Calculated properties

crystal, system, method, remark, "ε(+1/0) − E_VBM, a-La₂O₃ [eV]", "ε(0/-1) − E_VBM, a-La₂O₃ [eV]"
Cl-decorated O vacancy near the interface of amorphous La₂O₃ on amorphous SiO₂, "0.5 Å deep in a-La₂O₃, measured from interface 1", DFT (r2SCAN), one site in one model; a metastable level in HSE06; includes a wider rearrangement of the stack; its depth differs with its charge; the same calculation in HSE06 missed its lab check, 2.63, 2.23